Cu2InGa4 intermetallic in C2/m, (100) in-plane biaxial strain of +3%
functional: DFT-PBEsol
average volume per atom: 17.5 A^3/atom